Simulation summary

Crystal & Case & Functional & Remark & Minimum Hf–O bond length [Å] & Largest bonded Hf–O distance [Å] & r(Hf_surf–F_ads) [Å] \\
\hline
clean monoclinic HfO$_{2}$(001) slab & surface Hf atom (bonded to 6 O, and to F of the adsorbate; 1.2 Å below the adsorbate-free surface's top heavy atom) beside reacted MoF6 (split into F4Mo (on Hf and O) and 2 × F (on Hf)), surface coverage 0.95 nm⁻² & r2SCAN+rVV10 & the surface is metastable, as it has a lower form; other products may be lower & 1.99 & 2.38 & 2.24 \\